First-principles data

Within r2SCAN+rVV10, an F atom (in F4Mo; bonded to Mo; accepting an H bond from O; one of 2 alike) of the adsorbed product of the step O-H* + O-MoF5* → (O)2MoF4* + HF (earlier: MoF6 binds at O-H and loses F as HF) on a-InGaZnO₄ functionalized with OH at 6.9 groups/nm² (coverage = 0.86/nm2) (remark: one small patch, and a learned potential made the glass; the surface is metastable, as it has a lower form; the product may have lower forms) is found to have a F-Mo bond distance of 1.94 Å, an acceptor···H separation in the H bond accepted from O–H of 1.89 Å and a height along the surface normal, measured from the adsorbate-free slab's topmost heavy atom of 0.6 Å.